Simulation summary

Ti₂BC (space group P2₁/m); DFT-r2SCAN; mass density 4.58 g/cm3; decomposition energy ΔEd (compound minus competing phases) 28 meV atom⁻¹; E_coh per atom 6.75 eV/atom; total density of states (TDOS) at EF 0.33 per eV per atom